First-principles data

## a shorted capacitor of polar (Pca21) HfO2 (111) between Ni(111) electrodes, 6 cation planes thick, fcc Ni strained to fit the film, abrupt single-domain model, polarization counted from cubic fluorite
r²SCAN+rVV10 results
remark: not checked against measurements
minimum principal strain of the electrode matched to the film (tensile positive): -3.5 %
principal strain ε_max of the electrode constrained to the film lattice (negative if compressive): -0.9 %